| Formula | Space group | Case | Functional | Result |
|---|---|---|---|---|
| MnVFeSi | I-4m2 | 3 + 3 superlattice | PBEsol+DMFT | largest lasting moment of a d shell in the paramagnet 1.926 μB; largest instantaneous moment of a d shell 2.529 μB |
| D0a Cu<sub>3</sub>Al | - | - | PBEsol | volume 11.9 Å³ per atom |